We ran DFT-PBEsol on a neutral C interstitial in CdHgC4N4S4 [P1] (28-atom cell, from the pure elements) (remark: doubtful: it relaxed to a cell whose proportions differ from the given one's by over 8%) and found that its formation energy is 2.50 eV. We ran PET-OMAD-S (machine-learned potential) on a neutral P-on-Ge antisite in Zr2Cu2GeSiP2 [P-4m2] (32-atom cell, from the pure elements) and found that its formation energy is -0.58 eV. When a neutral gallium-on-indium antisite (GaIn) in InGa₂As₃ [Pmm2] (relative to the pure elements, supercell of 24 atoms) is calculated with r2SCAN+D3(BJ), the formation energy is -0.18 eV. We ran DFT-PBEsol on a neutral Ir-on-Cr antisite in MoCr4Ir [F-43m] (24-atom cell, from the pure elements) and found that its formation energy is -0.09 eV. We ran r2SCAN+SOC on a neutral rhodium monovacancy (VRh) (next to 12 Rh) in Rh₇Ga [Fm3̄m] (in the gallium-rich limit, using a cell of 32 atoms) and found that its formation energy is 1.99 eV. When a neutral oxygen monovacancy (VO) in Ba₂MgSeO₆ [Fm3̄m] (relative to the pure elements, supercell of 40 atoms) is calculated with DFT-PBEsol, the formation energy is 2.29 eV. When a neutral S vacancy (next to 1 Al, 2 Cr and 1 Zn) in ZnCrAlS4 [Imma] (28-atom cell, from the pure elements) is calculated with PET-OMat-S (machine-learned potential), the formation energy is 3.23 eV. When a neutral arsenic monovacancy (VAs) in BiAs₃ [R3̄m] (in the arsenic-rich limit, using a cell of 32 atoms) is calculated with DFT-r2SCAN (remark: doubtful: it relaxed to a cell whose proportions differ from the given one's by over 8%), the formation energy is 1.14 eV. We ran DFT-HSE06 on a neutral aluminum-on-nitrogen antisite (AlN) (site 2 of 2) in Zr₄AlN₃ [P6₃/mmc] (relative to the pure elements, supercell of 48 atoms) (remark: doubtful: it includes the strain energy of another functional's geometry) and found that its formation energy is 6.81 eV. We ran DFT-HSE06 on a neutral Ga vacancy (next to 1 N) in Ga5N2PAs2 [Cm] (30-atom cell, from the pure elements) (remark: doubtful: it includes the strain energy of another functional's geometry) and found that its formation energy is 2.63 eV. We ran DFT-PBEsol on a neutral S vacancy (4-fold site) in Zr5S8 [R-3m] (26-atom cell, Zr-rich) and found that its formation energy is 1.04 eV. When a neutral zinc-on-vanadium antisite (Zn(V)) in VZn₃Ga₃ [R3̄m] (relative to the pure elements, supercell of 28 atoms) is calculated with DFT-HSE06 (remark: doubtful: it includes the strain energy of another functional's geometry), the formation energy is 2.83 eV.